| compound | space group | system | theory | energy of cleavage [J m-2] |
|---|---|---|---|---|
| monoclinic WTaS4 | Cm | sheet, 2 layers | PBE+D3(BJ) | 0.6 |
| orthorhombic Sb4Se3S3 | Pmn21 | sheet, 1 layer | SevenNet-l3i5+D3(BJ) (machine-learned potential) | 0.6 |